With hybrid DFT (HSE06), we obtain for a boron-on-nitrogen antisite defect paired with a nitrogen-on-boron antisite defect in h-BN in P6_3/mmc (at the measured lattice, charge +1, spin 1/2, about Cs symmetry, nucleus: N with 3 B at 1.44 to 1.50 Å, 2.65 Å from the atom with the most spin) a net p spin on the atom (in its PAW sphere) of 0.034 electrons. Calculations on an In atom (neighbours O at 2.03, 2.22, 2.29 and 2.30 Å; nearest metal In at 3.06 Å; 3.48 Å from the defect) with the most spin in its sphere at an O vacancy holding one H (charge 0; as H on metal; the missing O was bonded to 2 In and 1 Ga; nearest metals Ga at 2.1 Å, In at 2.4 Å, In at 2.8 Å, In at 3.2 Å and In at 3.5 Å) in a-InGaZnO (In:Ga:Zn = 10:1:1) with HSE06 on r2SCAN geometries (remark: a learned potential made the glass; it may ionize in a larger cell; this form is never the stable one in HSE06) yield a net s spin on the atom (in its PAW sphere) of 0.221 electrons, a net p spin on the atom (in its PAW sphere) of 0.084 electrons and a net d spin on the atom (in its PAW sphere) of 0.000 electrons. Calculations on the reaction HfCp(NH)Cl* → HfCpCl* + NH* on Hf/N-terminated HfN(100) with optB88-vdW//rev-vdW-DF2 (remark: this method puts whole depositions too far uphill) yield a reaction energy (each species adsorbed separately) of 1.50 eV. Calculations on SiH3CH3(ads) → CH3(ads) + SiH3(ads) on TaSi2(10-12) (Si termination, Si precoverage 11.8 nm⁻²) (cell cross-section 1.53 nm^2) with rev-vdW-DF2 (remark: this method missed its lab check on clean surfaces' barriers) yield an activation barrier from the adsorbed reactant of 1.55 eV, a reverse activation barrier from the separately adsorbed products of 2.66 eV and an energy of the transition state relative to the gas-phase reactant of 1.14 eV. Calculations on an O atom (of a hydroxyl; neighbours Zn at 2.08 Å (which has 4 O), In at 2.15 Å (6 O), In at 2.32 Å (6 O); H at 0.999 Å; 1.0 Å from the defect) at interstitial H (charge +1; as a hydroxyl; nearest metals In at 2.5 Å, Zn at 2.5 Å, Zn at 2.8 Å, In at 2.9 Å and In at 3.0 Å) in a-InGaZnO (In:Ga:Zn = 3:2:1) with r2SCAN ΔSCF (remark: a learned potential made the glass; without the cell's charged background, about 0.2 eV higher per unit of positive charge) yield a core-level O 1s binding-energy shift (relative to its element's mean in the defect-free film) of 1.31 eV. Calculations on wurtzite AlN with 4.17% In and 4.17% La on the cation sublattice (0 GPa, one Al44In2La2N48 quasirandom supercell, lowest of the unconstrained ferroelectric switching paths found, 48 formula units) with r2SCAN+rVV10 (remark: not checked against measurements) yield a switching barrier of 80.1 meV per formula unit. Calculations on an N dangling bond (backed by three Ga) with added H near the interface of Si3N4 on GaN(1-100) (0.8 Å into the GaN from interface 1) with DFT (r2SCAN) (remark: one site in one model; this method missed its lab check) yield a N-H bond length (charge state 0) of 1.022 Å, a harmonic N-H stretch wavenumber (charge state 0) of 3411 cm-1, an anharmonic N-H stretch wavenumber (charge state 0) of 3260 cm-1, a harmonic N-D stretch wavenumber (charge state 0) of 2492 cm-1 and an anharmonic N-D stretch wavenumber (charge state 0) of 2411 cm-1. With HISS, we obtain for fluorine replacing oxygen paired with lutetium replacing hafnium in monoclinic HfO2 (3-coordinate O site, mean O–Hf bond length 2.08 Å, spin-only moments 1 μB (charge +1) and 0 μB (charge 0)) a mass-weighted displacement ΔQ between the charge states (+1/0) of 3.69 amu^½ Å and a largest displacement of an atom between the charge states (+1/0) of 0.18 Å. Calculations on an O atom (bonded to 3 Ga; 3.49 Å from the defect) (the higher in coupling of 2 such) at interstitial H (charge -1; as H on metal; nearest metals Ga at 1.7 Å, Ga at 1.9 Å, Ga at 2.8 Å, Ga at 3.2 Å and Ga at 3.3 Å) in am-Ga2O3 with DFT (r2SCAN) (remark: such values missed their lab check; a learned potential made the glass; usually not the lowest form at this charge) yield a quadrupole coupling C_Q of ¹⁷O of 5.27 MHz and a field-gradient asymmetry η of 0.84. Calculations on Lu2Ni2Al in Immm with hybrid DFT (HSE06) (remark: not checked against measurements) yield a Fermi surface area summed over both spins of 21.9 Å⁻², a mean Fermi velocity of 6.64 ×10⁵ m/s and a density of states at the Fermi level of 0.391 states/(eV atom). Calculations on interstitial H in non-crystalline In-Zn oxide of metal ratio In:Zn = 1:5 (number of atoms: 150, sample index: 3) with HSE06 (relaxed in HSE06) + transition-state theory with r2SCAN prefactors (remark: a learned potential made the glass; the activation energy is too high, to judge by measurements) yield a log10 of the diffusivity's Arrhenius prefactor in cm²/s (charge +1, 100 to 400 °C) of -1.3. Calculations on the ligand transfer F* + Al(C2H5)3 → C2H5* + AlF(C2H5)2, which hands C2H5 to a top Zr atom (originally bonded to 6 F) on β-ZrF4 (-111) surface (1.80 nm^2 surface supercell) with HSE06-D3(BJ)//r2SCAN+rVV10 (remark: not checked against measurements) yield an energy of the most strongly bound state found (relative to the separated reactants) of -1.59 eV and a reaction energy (from the most strongly bound state found to the separated products) of 1.73 eV.